[DFT (r2SCAN)] ZnTi2O2(PO4)2 (Fdd2): square root of the a-axis mean-square displacement of P at 298 K = 0.077 angstrom, rms displacement of P along the b axis at 298 K = 0.080 angstrom, rms displacement of P along c at 298 K = 0.076 angstrom, square root of the a-axis mean-square displacement of O at 298 K = 0.097 angstrom, rms displacement of O along the b axis at 298 K = 0.116 angstrom, rms displacement of O along c at 298 K = 0.107 angstrom
[r²SCAN+rVV10] AgCuGa2Te2Se2 (C2): square root of the a-axis mean-square displacement of Ag at 298 K = 0.157 angstrom, rms displacement of Ag along the b axis at 298 K = 0.155 angstrom, rms displacement of Ag along c at 298 K = 0.165 angstrom, square root of the a-axis mean-square displacement of Cu at 298 K = 0.150 angstrom, rms displacement of Cu along the b axis at 298 K = 0.140 angstrom, rms displacement of Cu along c at 298 K = 0.148 angstrom